First-principles data

Task: estimate the LDA+U result for the (001) surface of DyAgTe2 (P-421m) (4.7 Å film).
Answer: maximum local spin moment 4.958 μ_B

Task: estimate the N12 result for Sn substituting for Sb (site 5 of 5) in Ga8As3Sb5 (P1) (1 in 10).
Answer: density of states within about 0.4 eV of the Fermi energy 0.135 states/eV per atom

Task: estimate the PBEsol result for cubic InCuRhZr (F-43m, no. 216) (remark: without LO-TO splitting).
Answer: top zone-centre optical mode 189 1/cm

Q: What does HSE06 give for a neutral H interstitial defect (H_i) in orthorhombic Tl2FrF7 (Cmmm, no. 65) (30-atom simulation cell, with respect to the elemental phases) (remark: doubtful: it includes the strain energy of another functional's geometry)?
A: The E_form is 2.44 eV.